First-principles data

When the reaction Mo(NMe2)4 → C8H23MoN4* + H* (by C-H scission, on the surface's metal atoms; Mo(NMe2)4 = tetrakis(dimethylamido)molybdenum) at a full inhibitor layer of bis(dimethylamino)dimethylsilane (bound by SiMe2(NMe2)2 → SiC4H12N* + C2H6N*; 1.1 per nm²), less one molecule per cell, on bare TiN(100) (1.78 nm² cell) is calculated with r²SCAN+rVV10 (remark: not checked against measurements), the transition-state energy referenced to the reactants at infinite separation is -0.82 eV, the barrier height measured from the adsorbed state is 2.39 eV, the change in transition-state energy due to the inhibitor (inhibited − uninhibited, most favorable site on each) is 2.14 eV and the energy change of reaction from isolated reactants to adsorbed products is -2.79 eV.
When the ligand transfer O* + CCl4 → O-CCl3* + Cl*, which hands Cl to a top Al atom (originally bonded to 3 O) on pristine α-Al$_{2}$O$_{3}$(0001) (lateral cell area of 1.37 nm²) is calculated with r²SCAN+rVV10 (remark: not checked against measurements; the saddle may be that of another motion), the barrier height measured from the adsorbed state is 0.44 eV, the energy of the TS referenced to the separated reactants is -0.30 eV and the maximum energy climb along the reaction path, from any state to a later one is 0.44 eV.
We ran transition-state theory on ωB97M-V//r²SCAN+rVV10 on bis(tert-butylimido)bis(dimethylamido)molybdenum adsorbed on a full inhibitor layer of butylphosphonic acid (bound by BuPO3H2 + OH* → PC4H10O3* + H2O; 3.4 per nm²) on amorphous SiO$_{2}$ film surface with an areal OH density of 4.1/nm² (lateral cell area: 1.45 nm²) (remark: not checked against measurements; one patch of a glass that a learned potential made; the slab has a lower form; with estimated vibrations) and found that its Arrhenius activation energy E$_{a}$,des for desorption of the intact molecule, T = 250 °C is 0.96 eV, its log10(k$_{des}$/s⁻¹) for molecular desorption at 150 °C is 8.2, its log10(k$_{des}$/s⁻¹) for molecular desorption at 250 °C is 10.5 and its log10(k$_{des}$/s⁻¹) for molecular desorption at 350 °C is 11.9.
We ran LAK on r²SCAN geometries on an O atom (bonded to 2 In and 1 Zn; 3.21 Å from the defect) at an O vacancy (charge +2; the missing O was bonded to 2 In and 1 Ga; nearest metals Ga at 2.1 Å, In at 2.4 Å, In at 2.8 Å, Ga at 3.5 Å and In at 3.8 Å) in a-InGaZnO$_{4}$ (cooling rate 270 K/ps) (remark: such values missed their lab check; a learned potential made the glass; includes a lasting rearrangement of the glass; the sign means little, as η is near 1) and found that its oxygen-17 quadrupolar coupling C_Q is 5.02 MHz.
When dissociation of adsorbed SiI$_{3}$N(CH$_{3}$)$_{2}$ into SiI$_{2}$N(CH$_{3}$)$_{2}$* and I* on Si-terminated NbSi$_{2}$(10-12) is calculated with rev-vdW-DF2 (remark: further bonds break past the saddle), the r(Si···I) of the scissile bond in the transition structure is 2.88 angstrom, the TS imaginary mode frequency with a frozen slab (absolute value) is 5 1/cm, the Q$_{ads}$^TS (Bader, net) is -0.56 e and the zero-point vibrational energy correction to the forward reaction barrier is -0.01 eV.
When interstitial oxygen near the interface between amorphous HfO$_{2}$ and the underlying amorphous SiO$_{2}$ (1.8 Å into the amorphous HfO2 from interface 2, bonded to 4 Hf at charge +2, bonded to 2 Hf + 1 Si at charge -2) is calculated with DFT (r2SCAN) (remark: one site in one model; includes a wider rearrangement of the stack; the defect moves or rebonds away from this site; not converged with the cell's size; the same calculation in HSE06 missed its lab check), the thermodynamic transition level ε(+2/0) relative to the valence band maximum of amorphous HfO$_{2}$ is 0.48 eV.
We ran ωB97M-V//ωB97X-D3(BJ) on the gas-phase dissociative electron attachment e⁻ + ZnCpMe → ZnMe⁻ + Cp (remark: not checked against measurements) and found that its 0 K thermochemical threshold energy is 2.28 eV.
We ran transition-state theory on r²SCAN-D4//PBE0-D3(BJ) with Lindemann falloff on the gas-phase reaction SiH3CH2CHCH2 → CH3CHCH2 + SiH2 (remark: the same calculation in ωB97M-V missed its lab check on main-group rates) and found that its log10 of the rate constant in s⁻¹ at 300 °C in 100 Pa of N$_{2}$ is -10.5.
We ran LDA on r²SCAN geometries on slip by 1/2[110] on (001) in GaAs (F-43m) (between atomic planes 1.42 Å apart) (remark: not checked against measurements) and found that its γ$_{us}$ (normal relaxation only) is 1985 mJ/m².
When dissociation of adsorbed CH$_{2}$CH into C$_{2}$H$_{2}$* and H* on Si-terminated NiSi$_{2}$(111) is calculated with harmonic transition-state theory on optB88-vdW//rev-vdW-DF2 (remark: the same calculation in rev-vdW-DF2 missed its lab check on barriers), the lg(k$_{fwd}$/s⁻¹) at 200 °C is -1.8, the lg(k$_{fwd}$/s⁻¹) at 300 °C is 0.6, the lg(k$_{fwd}$/s⁻¹) at 400 °C is 2.3 and the log10 of the reverse reaction rate per site in s⁻¹ at unit coverages and 300 °C is 4.8.
We ran HISS on the C$_\text{Ge}$–v$_\text{Ge}$ pair in Ge (μ$_{tot}$(q = 0) = 0 μB, μ$_{tot}$(q = -1) = 1 μB) (remark: the spin is unsure; may be a broken-symmetry spin state; from an extrapolated curve; such barriers missed their lab check, and real ones can be far lower) and found that its classical h⁺ capture barrier (CCD curve crossing, q$_{initial}$ = -1) is 0.07 eV.
We ran HSE06-D3(BJ)//r²SCAN+rVV10 with a ωB97M-V cluster correction on the reaction Si2H6(g) → SiH3* + SiH3* (dissociative adsorption) at the two atoms of one dimer (bare Ge and bare Ge) on otherwise H-covered Si0.75Ge0.25(001)-2×1, strained to the lattice of Si (−1.0%) (2.36 nm² cell) (remark: not checked against measurements; one random arrangement of the alloy) and found that its adsorption energy before reaction (negative if bound) is -0.54 eV and its product energy referenced to the separated reactants is -2.39 eV.
We ran transition-state theory on ωB97M-V//r²SCAN+rVV10 on bis(ethylcyclopentadienyl)ruthenium adsorbed on a full inhibitor layer of (dimethylamino)trimethylsilane (bound by SiMe3(NMe2) + H* → SiC3H9* + C2H7N; 2.0 per nm²) on β-Si$_{3}$N$_{4}$(0001) slab carrying 6.0 OH and 6.0 NH surface groups per nm² (cell footprint 1.50 nm², gas pressure set to 10 Pa) (remark: not checked against measurements; the slab has a lower form; with estimated vibrations) and found that its log10 of the equilibrium fractional coverage by the intact molecule at 250 °C, ignoring reactions is -8.1.
We ran optB88-vdW//rev-vdW-DF2 on the reaction of adsorbed Ru(CH3)Cl3 with adsorbed H to form adsorbed RuCl3 and adsorbed CH4 on the Al-terminated (100) facet of RuAl (remark: this method puts whole depositions too far uphill; a bond is so stretched that an adsorbate may be little more than its pieces) and found that its reaction energy E$_{rxn}$, non-interacting separate adsorbates is 0.23 eV.
When an O atom (neighbours Ga at 1.83 Å (which has 4 O), Zn at 1.87 Å (4 O), Zn at 1.93 Å (4 O)) in a-In–Ga–Zn–O with cation ratio In:Ga:Zn = 1:1:2 (sample 4, generated by quenching, no defect introduced, smeared by 1 eV, energy axis anchored to the peak position measured for ZnO) is calculated with LAK with a full core hole on r²SCAN geometries (remark: such values missed their lab check; a learned potential made the glass), the E$_{onset}$ (O K-edge, σ = 0.25 Mb) is 532.05 eV, the O K-edge absorption centroid position in the 528–548 eV window is 538.40 eV, the O K-edge XAS peak position (1st of 2 peaks) is 535.4 eV and the hν at the 2nd of 2 O K-edge absorption maxima is 539.8 eV.
When the point defect v$_\text{O}$ in monoclinic O$_{2}$Zr (3-fold Zr-coordinated O site, mean distance 2.09 Å, total magnetic moment 1 μB for q = +1 and 0 μB for q = 0, metastable configuration for q = 0) is calculated with DFT (r2SCAN) (remark: the host also self-traps holes; such energies were too low in their lab check), the E$_{em}$ for hole capture at q = 0 (vertical, if radiative) is 2.54 eV.
We ran ωB97M-V//ωB97X-D3(BJ) on the gas-phase dissociation SnMe3(tBu)⁺ → SnMe2(tBu)⁺ + CH3 (remark: not checked against measurements) and found that its reaction energy for dissociation at 0 K is 1.58 eV.
When Ge_Zn-H complex near the a-Al$_{2}$O$_{3}$/a-InGaZn$_{4}$O$_{7}$ interface (2.3 Å into the a-InGaZn$_{4}$O$_{7}$ from interface 1) is calculated with hybrid DFT (HSE06) (remark: one site in one model; the glass itself may hold the carrier; includes a wider rearrangement of the stack; its depth differs with its charge; this method missed its lab check), the thermodynamic transition level ε(+3/+1) relative to the valence band maximum of amorphous InGaZn$_{4}$O$_{7}$ is 2.20 eV.
When dissociation of adsorbed C$_{2}$H$_{4}$ into CH$_{2}$CH* and H* on Al-terminated Al$_{3}$Ti(110) is calculated with r²SCAN+rVV10//rev-vdW-DF2 (remark: not checked against measurements), the reaction energy E$_{rxn}$, non-interacting separate adsorbates is 0.08 eV.
When the H-transfer step from adsorbed CH$_{2}$CCH to the Mo(111) surface, CH$_{2}$CCH* → CH$_{2}$CC* + H* is calculated with harmonic transition-state theory on RPBE//rev-vdW-DF2, the lg(k$_{fwd}$/s⁻¹) at 200 °C is 8.6, the lg(k$_{fwd}$/s⁻¹) at 300 °C is 9.5, the lg(k$_{fwd}$/s⁻¹) at 400 °C is 10.1 and the log10 of the reverse reaction rate per site in s⁻¹ at unit coverages and 300 °C is 5.1.
When interstitial hydrogen near the interface between amorphous HfO$_{2}$ and monolayer MoS$_{2}$ (at a depth of 4.3 Å in amorphous HfO$_{2}$ from interface 1, bonded to 1 Hf + 1 O for q = +1 and to 2 Hf for q = -1) is calculated with HSE06+D3(BJ) (remark: one site in one model), the total spin magnetization in charge state +1 is 0.00 μB, the nearest-neighbour distance of the H atom (H–O), q = +1 is 1.013 angstrom and the IAO-based partial atomic charge on H at total charge +1 is 0.36 e.
We ran PBE0-D3(BJ)//ωB97X-D3(BJ) on the gas-phase ion-pair formation e⁻ + InMe(OMe)2 → In(OMe)2⁻ + CH3⁺ + e⁻ (remark: not checked against measurements) and found that its 0 K thermochemical threshold energy is 10.02 eV.
We ran DFT (LDA) on anatase TiO2 with 2 In for Ti and 2 interstitial Li in 8 formula units (lowest arrangement found, stress-free, space group P1, the ideal anatase cell's axes a ≤ b) (remark: not checked against measurements) and found that its cell parameter a is 3.859 angstrom, its cell parameter along the b axis is 3.894 angstrom, its unit-cell dimension c is 9.646 angstrom, its volume per f.u. is 36.23 Å3 and its maximum absolute deviation of the lattice angles α, β, γ from 90° is 0.7 °.
We ran r²SCAN+rVV10//rev-vdW-DF2 on the reaction SiHI* → SiH* + I* on Ni/Si-terminated NiSi(111) (remark: not checked against measurements) and found that its reaction energy E$_{rxn}$, non-interacting separate adsorbates is -1.16 eV.
When the gas-phase dissociation AlMe2(dmp)⁺ → AlMe(dmp)⁺ + CH3 (dmp: 3-dimethylaminopropyl) is calculated with ωB97M-V//ωB97X-D3(BJ) (remark: not checked against measurements), the reaction energy for dissociation at 0 K is 0.87 eV.
We ran PBEsol on r²SCAN geometries on slip by 1/3[-12-10] on the (10-10) plane in hexagonal Ru (P6$_{3}$/mmc) (normal strain of +3% across the plane (positive = tensile), σ$_{⊥}$ held at the resulting value and its work included) (remark: not checked against measurements) and found that its γ$_{us}$ (normal relaxation only) is 934 mJ/m².
When the gas-phase dissociative ionization e⁻ + CuH(hfac) → Cu(hfac)⁺ + H + 2 e⁻ (hfac: hexafluoroacetylacetonato) is calculated with r²SCAN-D4//ωB97X-D3(BJ) (remark: not checked against measurements), the 0 K thermochemical threshold energy is 10.49 eV.
We ran RPBE on r²SCAN geometries on O substituting for Si at the (110) stacking fault in tetragonal MoSi$_{2}$ (I4/mmm) (fault vector 1/4[1-11]) (remark: not checked against measurements; the reference site may not be converged; a lower structure may be missing) and found that its segregation energy at the site closest to the fault plane (negative = bound) is -0.536 eV.
We ran B2GP-PLYP-D3(BJ)//ωB97X-D3(BJ) on the electron-induced cleavage of a free C$_{2}$F$_{5}$CN molecule into neutral C$_{2}$F$_{5}$, the CN⁺ fragment ion and 2 outgoing electrons (parent molecule: pentafluoropropionitrile) (remark: this method's mean absolute error is over its lab check's limit) and found that its 0 K thermochemical threshold energy is 18.84 eV.
When an isolated pair of neutral Pd and Pb atoms (lowest electronic state found, spin-unrestricted) is calculated with scalar-relativistic r²SCAN, the difference between the numbers of majority- and minority-spin electrons at 0.4 Å is 0.00, the difference between the numbers of majority- and minority-spin electrons at 0.45 Å is 0.00, the difference between the numbers of majority- and minority-spin electrons at 0.5 Å is 2, the difference between the numbers of majority- and minority-spin electrons at 0.7 Å is 2, the difference between the numbers of majority- and minority-spin electrons at 0.8 Å is 2 and the difference between the numbers of majority- and minority-spin electrons at 0.9 Å is 2.
When a C atom (in C5H13O2Si; bonded to 2 H, C and Si) of the adsorbed product of the step O-H* + Si(nPr)(OMe)3 → O-Si(nPr)(OMe)2* + MeOH on hydroxylated (-111) surface of monoclinic HfO$_{2}$ with 2.3 terminal and 2.3 bridging OH groups per nm² (surface concentration Γ = 0.76 nm⁻²) is calculated with r²SCAN ΔSCF on r²SCAN+rVV10 geometries (remark: not checked against measurements; the product may have lower forms), the core-level C 1s binding-energy shift (relative to C bonded to 2 H, C and Si in gaseous Si(nPr)(OMe)3) is -0.99 eV, the initial-state part of the C 1s shift (relative to C bonded to 2 H, C and Si in gaseous Si(nPr)(OMe)3) is 0.03 eV and the final-state (screening) part of the C 1s shift (relative to C bonded to 2 H, C and Si in gaseous Si(nPr)(OMe)3) is -1.02 eV.
We ran r²SCAN+rVV10 on the reaction Cu(acac)2* → Cu(acac)2(g) at the added Cu atom (originally bonded to 3 Cu) on Cu(111) with one atom added on the surface (lateral cell area of 1.37 nm²) (remark: not checked against measurements; crowded by its periodic images) and found that its E$_{des}$ of the etch product is 1.95 eV.